When the P–Zr pair (neutral atoms, isolated) (spin-polarized (unrestricted), lowest state found) is calculated with scalar-relativistic ωB97M-V (remark: unlike r2SCAN's), the net number of unpaired spins (1 Å apart) is 1, the net number of unpaired spins (1.3 Å apart) is 1, the net number of unpaired spins (1.4 Å apart) is 1 and the net number of unpaired spins (1.5 Å apart) is 1.
When the F–Zr pair (neutral atoms, isolated) (spin-polarized (unrestricted), lowest state found) is calculated with scalar-relativistic ωB97M-V (remark: unlike r2SCAN's), the net number of unpaired spins (1.1 Å apart) is 1, the net number of unpaired spins (1.2 Å apart) is 1, the net number of unpaired spins (1.5 Å apart) is 1 and the net number of unpaired spins (1.6 Å apart) is 1.
When the Mg–Pt pair (neutral atoms, isolated) (spin-polarized (unrestricted), lowest state found) is calculated with scalar-relativistic ωB97M-V (remark: unlike r2SCAN's), the net number of unpaired spins (0.5 Å apart) is 0.00.
We ran scalar-relativistic r²SCAN on the Li–Zr pair (neutral atoms, isolated) (spin-polarized (unrestricted), lowest state found) (remark: spin-contaminated, so the true ground state's may differ) and found that its net number of unpaired spins (1.2 Å apart) is 1, its net number of unpaired spins (1.3 Å apart) is 1, its net number of unpaired spins (1.4 Å apart) is 1 and its net number of unpaired spins (1.5 Å apart) is 1.